Simulation summary

tetragonal Fe6CoSi (P4/mmm) ((110) in-plane biaxial strain of +1.5%) was studied in OFR2, where its magnetization M equals 1.86 μB/atom.
TaRu3 (I4/mmm) (on the lattice of TaAl3) was studied in r²SCAN, where its elastic tensor component C13 equals 139.3 GPa, its elastic tensor component C33 equals 287.3 GPa, its elastic tensor component C44 equals 120.5 GPa, its ν (Hill average) equals 0.298, its longitudinal wave velocity of the polycrystalline aggregate equals 5.217 km s⁻¹ and its aggregate shear-wave velocity VS equals 2.799 km s⁻¹.
Within MACE-MPA-0 (machine-learned potential), Ta7Co6 (R-3m) is found to have an enthalpy of formation of -0.26 eV atom⁻¹.
trigonal Tl2LiCrH6 (P-3m1) was studied in LDA, where its largest local spin magnetic moment μ_spin equals 2.666 μ_B.
tetragonal ordered Nb0.75Ta0.25Co (P4/mmm) was studied in PBEsol, where its magnetization M equals 0.84 μB/atom.
Within r²SCAN, scheelite-type ZrGeO4 ((001) plane strained biaxially by -1.5%, remaining dimensions unchanged) is found to have a calculated Eg (direct) of 4.923 eV.
Within PBEsol, tetragonal ZrMn2Cd3 (P4/mmm) is found to have a magnetization M of 0.00 μB/atom.
Within optPBE-vdW, Ga3AlN3Sb (Pm) (remark: doubtful: it includes the strain energy of another functional's geometry) is found to have an enthalpy of formation of -0.35 eV atom⁻¹.
Within optPBE-vdW, Hg4MgSe4Te (Imm2) is found to have a volume of 31.7 Å^3/atom.
Au6Sn5 (C2/c) was studied in r²SCAN, where its cell parameter a equals 12.04 Å, its length of lattice vector b equals 7.586 Å, its c equals 10.97 Å, its density ρ equals 11.87 g/cc, its mean nearest-neighbour distance equals 2.755 Å and its lattice parameter β (conventional cell) equals 97.45 °.
rhombohedral AlAuF6 (R-3) was studied in RPA@r²SCAN (remark: doubtful: a missing or small moment may come from starting with too little spin, or none), where its enthalpy of formation equals -2.15 eV atom⁻¹.
orthorhombic V2WRu3Si3 (Amm2) was studied in LDA, where its calculated band gap equals 0.00 eV.
Within r²SCAN, TiMoMn4 (F-43m) (+0.8% biaxial strain in the (001) plane) is found to have a volume of 12.3 Å^3/atom.
Within HSE12, NbMn2Ga (Fm-3m) (spins alternating (001) planes) (remark: doubtful) is found to have an E − EFM (FM-initialized reference) of 525.4 meV per Mn atom.
Within r²SCAN, rhombohedral Mo3Ru2 (R-3m) is found to have a cell parameter a of 2.745 Å, a c of 34.46 Å, a density ρ of 10.85 g/cc and a mean nearest-neighbour distance of 2.664 Å.
Experiment gives unstrained SrTiO3 (Pm-3m) a refractive index of 2.49 (average index, visible). Within HSE06, cubic SrTiO3 (Pm-3m) (shear strain of +4.5% between the [001] and [110] directions) is found to have a strong-absorption onset (α = 10 μm⁻¹) of 4.104 eV, a n at 589 nm of 2.228, a k at 589 nm of 0.000 and a n at 193 nm of 2.127.
cubic Ni3Ag (Pm-3m) was studied in BLYP (remark: doubtful), where its N(E) within ~0.2 eV of EF equals 1.524 states/eV per atom and its avg. Fermi velocity vF equals 2.256 10⁵ m/s.
Within r²SCAN, tetragonal ordered Zr0.5Ti3.5AuAg (I4mm) ((001) in-plane biaxial strain of +0.75%) is found to have a volume of 17.7 Å^3/atom.
Within SevenNet-0 (machine-learned potential), tetragonal Ba2RuZnN (P4/mmm) (remark: without LO-TO splitting) is found to have a highest Γ-point phonon frequency of 514 cm-1.
Within r²SCAN, hexagonal Mg2CoSn (P63/mmc) ((0001) in-plane biaxial strain of +1%) is found to have a lattice strain Δd/d0 of the (0001) planes of -0.658 %.
Within PBEsol, triclinic AlAu3O6 (P-1) (remark: doubtful: it relaxed to a cell whose proportions differ from the given one's by over 8%) is found to have an enthalpy of formation of -0.91 eV atom⁻¹.
orthorhombic Zn3Sn5 (Pmmm) was studied in r²SCAN, where its volume equals 23.1 Å^3/atom.
Within r²SCAN, monoclinic IrPt2PdSi4 (Pm) ((010) in-plane biaxial strain of -1%) is found to have a volume of 14.7 Å^3/atom.
tetragonal Ta3Cr2 (I4/mmm) was studied in r²SCAN, where its N(E) within ~0.2 eV of EF equals 1.152 states/eV per atom.